Calculated properties

DFT (r2SCAN) run on amorphous InGaZnO4 cooled from the melt at 270 K/ps, In atom (bonded to 6 O; 2.65 Å from the defect) at interstitial H (charge +1; as a hydroxyl; nearest metals Zn at 2.6 Å, In at 2.6 Å, In at 2.7 Å, Ga at 3.4 Å and Ga at 3.4 Å) (remark: such values missed their lab check, which had only other elements; a learned potential made the glass; the sign means little, as η is near 1) finished: ¹¹⁵In quadrupolar coupling constant C_Q = -146 MHz, quadrupole asymmetry parameter η = 0.95